DFT results

Task: estimate the PBEsol with spin-orbit coupling in second variation result for Fe2Pt (space group I4/mmm, #139).
Answer: PBEsol orbital moment on the atom with the largest magnetic moment 0.042 Bohr magnetons